Computed values

Formula & Symmetry & Functional & Remark & Total energy with respect to the I-4m2-ordered phase [meV/atom] \\
\hline
HfSnS4 & I212121 & LDA & doubtful: it includes the strain energy of another functional's geometry & -9.637 \\
GeSc2Te4 & No. 66 & RPBE & doubtful: it includes the strain energy of another functional's geometry & 10.19 \\
In3P2As & C2221 & PBE & - & -1.336 \\